* low-cristobalite SiO2 (101) facet terminated by single silanols at 4.9/nm², surface O atom (bonded to Si, and to Ru of the adsorbate; 0.3 Å below the adsorbate-free surface's top heavy atom) beside the adsorbed product of the step O-H* + Ru(EtCp)(dmpd) → O-Ru(dmpd)* + EtCpH (dmpd = 2,4-dimethylpentadienyl), adsorption density 0.61 nm⁻²: r2SCAN on r2SCAN+rVV10 geometries (remark: the product may have lower forms) ground-state q_Bader(O) -1.44 e, O Bader charge (core-hole state, incl. hole charge) -0.83 e
* c-In2O3, Zn_{In}–v_{O} complex, charge +1, on the In site with 6 O at 2.13 to 2.23 Å, atom: O with 1 Zn at 2.08 Å and 3 In at 2.12 to 2.28 Å, 2.1 Å from the defect: r2SCAN O Bader charge q (ground state) -1.27 e, shift in the QTAIM atomic charge of O from its value in the defect-free crystal 0.02 e
* hydroxyl-covered monoclinic HfO2(-111) with OH densities of 2.3 nm⁻² (terminal) and 2.3 nm⁻² (bridging), O atom (bonded to C, and to Hf of the surface; O-C 1.27 Å, O-surface Hf 2.20 Å) of intact adsorbed CoCp(CO)2, adsorption density 0.76 nm⁻²: r2SCAN on r2SCAN+rVV10 geometries (remark: a bond of the surface opens) ground-state q_Bader(O) -1.28 e, O Bader charge (core-hole state, incl. hole charge) -0.76 e, adsorbate Bader electron gain in the core-hole state (overstates charge transfer) 0.28
* pristine α-Al2O3(0001), O atom (bonded to C and Al, and to Al of the surface) of intact adsorbed AlMe2(OiPr), adsorption density 0.73 nm⁻²: r2SCAN on r2SCAN+rVV10 geometries (remark: at best metastable, as a reacted form is lower) ground-state q_Bader(O) -1.42 e, O Bader charge (core-hole state, incl. hole charge) -0.82 e, adsorbate Bader electron gain in the core-hole state (overstates charge transfer) 0.15